DFT-r2SCAN gives one added atom of rhodium in CoSi₂ (No. 225) (Co-site kick-out, with the displaced Co kept in the cell) a Rh offset from the closest perfect-lattice Co site of 0.08 Å.